We ran r²SCAN+rVV10 on Ta(NMe2)5 adsorbed on fluorinated rutile TiO2(110), with 5.2 terminal F and 5.2 bridging F per nm² (undissociated, 0.87 molecules/nm²) (remark: the gap nearly closes, so it's sensitive to the cell and method; the surface is metastable, as it has a lower form; at best metastable, as a reacted form is lower in r2SCAN+rVV10) and found that its net Bader charge on the adsorbate is 0.99 e, its vacuum level shift on adsorption is -3.71 eV and its magnitude of the adsorbate's Hirshfeld spin moment is 0.96 μB. We ran rev-vdW-DF2 on HCHO adsorbed on the Mo(110) surface precovered with 3.6 × 10^14 PF$_{3}$/cm² (A = 1.12 nm²) and found that its net Bader charge on the adsorbate is -0.92 e, its work function change on adsorption is 0.03 eV and its highest harmonic wavenumber of the adsorbate is 2960 cm-1. When SiMe3(NMe2) adsorbed on GaAs(110), with one OH on each top Ga and one H on each top As (undissociated, 0.74 molecules/nm²) is calculated with r²SCAN+rVV10 (remark: the surface is metastable, as it has a lower form; at best metastable, as a reacted form is lower in r2SCAN+rVV10), the net Bader charge on the adsorbate is 0.05 e and the vacuum level shift on adsorption is -0.47 eV.